r²SCAN predicts that triclinic TaBiO4 has a C24 of -3.0 GPa, a C25 of -3.8 GPa, a C26 of 4.9 GPa, a C34 of -12.6 GPa, a C35 of 9.3 GPa and a C36 of -8.4 GPa.

r²SCAN gives Cu3TaTeSe2S (Cm) a C46 of 2.2 GPa.

r2SCAN+U predicts that PtMn2Ba4O10 (Cmce) has a C11 of 200 GPa, a C12 of 73.7 GPa, a C13 of 58.2 GPa, a C22 of 184 GPa, a C23 of 78.7 GPa and a C33 of 154 GPa.

r²SCAN gives MgBi4O8 (P-1) a C24 of -19.3 GPa, a C25 of 6.9 GPa, a C26 of -28.1 GPa, a C34 of -10.1 GPa, a C35 of 29.2 GPa and a C36 of -20.5 GPa.